First-principles data

| Compound | Space group | Case | Method | Remark | Result |
|---|---|---|---|---|---|
| cubic C | Fd-3m, #227 | interstitial F, defect charge +1, concentration 1e20 cm⁻³, carrier-phonon scattering not included | PBEsol (partly with r2SCAN force constants) + T-matrix and Boltzmann transport | the same calculation in r2SCAN missed its lab check on dopants that give free carriers; from a small supercell, whose images affect the defect strongly; rough, as an atom is too loosely held to be harmonic | mean phonon-defect scattering rate (4 THz) 0.25 ns⁻¹; mean phonon-defect scattering rate (6 THz) 1.0 ns⁻¹; mean phonon-defect scattering rate (8 THz) 5.4 ns⁻¹; mean phonon-defect scattering rate (12 THz) 100 ns⁻¹; mean phonon-defect scattering rate (16 THz) 72 ns⁻¹; mean phonon-defect scattering rate (24 THz) 82 ns⁻¹ |
| hydroxylated bixbyite-type In2O3(111) (3.4 bridging OH nm⁻²) | - | band of the skeletal bend at Mo bonded to Cl and three O (mixed with the skeletal bend at In bonded to six O; 3 modes per cell) at the reacting site after the step O-H* + MoO2Cl2 → O-MoO2Cl* + HCl, simulation cell of 1.8 nm² | rev-vdW-DF2 | such values missed their lab check in r2SCAN+rVV10; the product may have lower forms | harmonic wavenumber (intensity-weighted mean) 327 cm-1 |
| loss of one F atom from adsorbed Al(CH3)F to the Mo(110) surface, leaving Al(CH3)* and F* | - | - | optB88-vdW//rev-vdW-DF2 | the same calculation in rev-vdW-DF2 missed its lab check | activation barrier from the adsorbed reactant 0.44 eV |
| InGaZnO4 quenched into the amorphous state at 270 K ps⁻¹ | - | In atom (bonded to 5 O and 1 H; to 6 O without the defect; 2.28 Å from the defect) at an O vacancy holding two H (charge +2; as one H on metal and a hydroxyl; the missing O was bonded to 2 In, 1 Ga and 1 Zn; nearest metals Ga at 1.7 Å, Zn at 2.2 Å, In at 2.3 Å, In at 2.3 Å and In at 3.7 Å) | r²SCAN | such values missed their lab check, which had only other elements; a learned potential made the glass | quadrupole coupling C_Q of ¹¹⁵In 198 MHz; field-gradient asymmetry η 0.18 |
| cubic GaAs | - | Te incorporated on the As sublattice, chemical potentials referenced to the elemental phases | r2SCAN with HSE06 band edges | not checked against measurements | formation energy with Fermi level in mid gap 0.48 eV; most stable charge with Fermi level in mid gap 1 e |
| the gas-phase reaction Al(N(CH3)2)2(MeCp) → Al(cyclo[C(CH2)CHCHCHCH])(N(CH3)2) + HN(CH3)2 | - | - | ωB97M(2)//PBE0-D3(BJ) | not checked against measurements | reaction enthalpy at 298 K 226.7 kJ/mol |
| CaHgPb | P63/mmc | r2SCAN structure | LAK + Boltzmann transport with a constant mean free path | not checked against measurements | transverse orbital magnetoresistance Δρ/ρ (averaged over three axes, with field times mean free path at 100 T nm) 2.8 %; transverse orbital magnetoresistance Δρ/ρ (averaged over three axes, with field times mean free path at 1000 T nm) 56 %; longitudinal orbital magnetoresistance Δρ/ρ (averaged over three axes, with field times mean free path at 100 T nm) 0.72 %; longitudinal orbital magnetoresistance Δρ/ρ (averaged over three axes, with field times mean free path at 1000 T nm) 10 % |
| (103) twin in C54-type TiSi2 | - | in the a<b<c setting | PBEsol | not checked against measurements | work of separation 3.84 J/m² |
| *AlH(CH3)2 + *TaBr5 → *AlH(CH3)2Br + *TaBr4 on Al-terminated Al3Ta(110) | - | - | rev-vdW-DF2 | further bonds break past the saddle | Ta-Br distance in the transition state (breaking bond) 3.54 Å; Al-Br distance in the transition state (forming bond) 3.39 Å; magnitude of the transition state's imaginary frequency (rigid slab) 36 cm-1; net Bader charge on the adsorbate in the transition state -3.16 e; zero-point correction to the forward barrier 0.00 eV |
| rutile TiO2 | - | (101) film at -3% biaxial strain, space group P21/c, the ideal rutile cell's axes | LDA | not checked against measurements | lattice constant a 4.496 Å; lattice constant b 4.415 Å; lattice constant c 2.939 Å; volume per formula unit 29.14 Å³; largest deviation of a cell angle from 90° 2.9 degrees |
| bulk diffusion of titanium in bcc tungsten | - | - | PBEsol | the same calculation in r2SCAN missed its lab check | migration barrier of the pair of substitutional Ti and a vacancy on W sites 1.85 eV |
| wurtzite ZnO | - | interstitial Si | r²SCAN | - | distance from the Si atom to its nearest neighbour, O (charge +4) 1.64 Å |
| c-Si | - | Ga-Fe pair (Ga(Si)–Fe(i)), charge +1, spin 2, about Cs symmetry, nucleus: Si with 4 Si at 2.36 to 2.40 Å and 1 Fe at 2.89 Å, 2.89 Å from the atom with the most spin, mean of 2 alike | HSE06 | the isotropic part lacks core polarization | isotropic ²⁹Si hyperfine coupling a -5.46 MHz; axial ²⁹Si hyperfine coupling b (A∥ = a + 2b) -0.58 MHz |
| solid Zr2(C6H15NSi)2(NMe2)4 (C6H15NSi has SMILES CC(C)(C)[Si](C)(C)[N-2]) | - | crystalline molecular solid, P21/c symmetry, primitive-cell Z = 2 | r2SCAN+rVV10//rev-vdW-DF2 | the same calculation in rev-vdW-DF2 missed its lab check on differences between like compounds; melting and decomposition are ignored; a very soft mode may overstate the entropy and pressure | log10 of the vapor pressure in Pa (25 °C) -7.5; log10 of the vapor pressure in Pa (100 °C) -1.9; log10 of the vapor pressure in Pa (150 °C) 0.7; log10 of the vapor pressure in Pa (200 °C) 2.7; sublimation temperature at a vapor pressure of 1 Torr 458 K |
| monoclinic HfO2 | P21/c | interstitial Fe, charge +3, spin 3/2, about Ci symmetry, nucleus: Hf with 7 O at 2.04 to 2.29 Å, 3.8 Å from the atom with the most spin, mean of 2 alike | HSE06 | hardly checked against measurements for such a metal; the isotropic part lacks core polarization | principal ¹⁷⁷Hf hyperfine value (smallest in size) 1.02 MHz; principal ¹⁷⁷Hf hyperfine value (middle in size) 1.05 MHz; principal ¹⁷⁷Hf hyperfine value (largest in size) 1.46 MHz |
| gas-phase reaction Si(OMe)3(SMe) → Si(OMe)3 + SMe | - | - | a collision-limit estimate on r2SCAN-D4//PBE0-D3(BJ) | not checked against measurements | log10 of an upper bound on the high-pressure rate constant in s⁻¹ (200 °C) -21.6; log10 of an upper bound on the high-pressure rate constant in s⁻¹ (300 °C) -14.6; log10 of an upper bound on the high-pressure rate constant in s⁻¹ (400 °C) -9.6 |
| gas-phase reaction Ru(MeCp)(dmpd) + H2 → Ru(MeCp)H + Hdmpd | - | dmpd: 2,4-dimethylpentadienyl | PBE0-D3(BJ) | not checked against measurements | reaction enthalpy at 298 K 272.2 kJ/mol; reaction entropy at 298 K and 1 bar 110 J/(mol K) |
| β-Si3N4 | - | B-C pair (B(Si)–C(Si)), charge 0, C1 symmetry, local vibrational mode: the highest of 5, mainly a stretch of N-C | r²SCAN | - | harmonic wavenumber 1353 cm-1; harmonic wavenumber (¹³C in place of ¹²C at the defect's C) 1322 cm-1; harmonic wavenumber (¹⁵N in place of ¹⁴N at an N 1.34 Å from the defect's C) 1340 cm-1 |
| gaseous methoxytrimethylsilane (SiMe3(OMe)) | - | C atom (bonded to 3 H and Si; one of 3 alike), isolated molecule | HSE06 ΔSCF on r2SCAN+rVV10 geometries | - | core-level C 1s binding energy (from the vacuum level, calibrated to one measured line) 289.85 eV; core-level C 1s binding-energy shift (relative to C bonded to 4 H in gaseous CH4) -0.99 eV |
| alpha-cristobalite SiO2 (101) surface bearing 4.9 F per square nanometre | - | etch step (*O)2SiF2 + HF(g) + H2O(g) → (*O)SiF3 + *OH + H2O(g) (HF breaking the Si-O back bond, with H2O as the proton's relay; once the site has reacted with 1 HF), cell area 1.63 nm² | r2SCAN+rVV10 | not checked against measurements | co-adsorption energy of both molecules before reaction (negative if bound) -0.93 eV; reaction energy (from the separated reactants to the separated products) -0.29 eV; reaction energy (from the separated reactants to the separated products, at the best site found) -0.53 eV; reaction energy (from the separated reactants to the adsorbed products, before desorption) -0.79 eV |
| RuH2(PF3)2* ⟶ RuH(PF3)2* + H* dissociation on the mixed Ru/Si-terminated (110) facet of RuSi (CsCl type) | - | - | RPBE//rev-vdW-DF2 | - | activation barrier from the adsorbed reactant 0.36 eV |
| gaseous TaOCl2 | - | name: dichlorooxotantalum | PBE0-D3(BJ)//ωB97X-D3(BJ) | not checked against measurements | vertical ionization energy 9.17 eV; adiabatic ionization energy 8.65 eV; vertical electron affinity 1.75 eV; adiabatic electron affinity 1.78 eV; anion vertical detachment energy 1.89 eV |
| amorphous In-Ga oxide (In:Ga = 1:1) | - | Ga atom (bonded to 4 O; 3.75 Å from the defect) at interstitial H (charge -1; as a hydroxyl; nearest metals In at 2.4 Å, Ga at 2.5 Å, In at 2.5 Å, In at 2.7 Å and Ga at 3.0 Å) | LAK on r2SCAN geometries | such values missed their lab check; a learned potential made the glass; metals trap two of the electrons, and in HSE06 such forms are almost never as stable as charge +1; includes a lasting rearrangement of the glass | quadrupole coupling C_Q of ⁷¹Ga -22.2 MHz |
| gaseous BCl3(OH2) | - | name: aquatrichloroboron | ωB97M-V//ωB97X-D3(BJ) | - | change in the cation's energy on relaxing from the neutral's geometry -0.55 eV |